With DFT-HSE06, we obtain for BaLi4Sb2 (space group R-3m) ([0001], [11-20] shear strain component = +2.25%) a calculated E_gap of 1.0 eV. Calculations on NiCo2HfO6 (space group R3) ((0001) plane strained biaxially by +2.4%, remaining dimensions unchanged) with DFT-HSE06 yield a calculated E_gap of 2.8 eV.